Computed values

According to harmonic transition-state theory on RPBE//rev-vdW-DF2, the reaction Ru(acac)2(CO)2* → Ru(CH3C(O)CHC(CH2)O)(acac)(CO)2* + H* on Ru(0001) precovered with 15.7 Si per nm² (1.59 nm² cell, acac: acetylacetonate) (remark: the search may have missed a lower arrangement of the layer; the barrier may be too low, as DFT didn't follow the whole path; the reactant is unbound in this method, so this means little) has a log₁₀ of the forward rate constant k_f (s⁻¹) at 200 °C of 2.7, a log₁₀ of the forward rate constant k_f (s⁻¹) at 300 °C of 4.2 and a log₁₀ of the forward rate constant k_f (s⁻¹) at 400 °C of 5.4.
According to LAK + Boltzmann transport with a constant mean free path, YRuB2 [Pnma] (r2SCAN structure, axes b < a < c) (remark: the same calculation in r2SCAN missed its lab check) has a normal Hall coefficient at 295 K (low field along a, negative for n-type conduction) of 2.88 ×10⁻¹⁰ m³/C, a weak-field ordinary Hall coefficient at 295 K with the magnetic field along the b axis of 6.59 ×10⁻¹⁰ m³/C, a 295 K low-field ordinary Hall coefficient (B along c, electrons negative, holes positive) of 4.05 ×10⁻¹⁰ m³/C and a low-field ordinary Hall constant at 295 K, averaged over field directions (positive if hole-like) of 4.51 ×10⁻¹⁰ m³/C.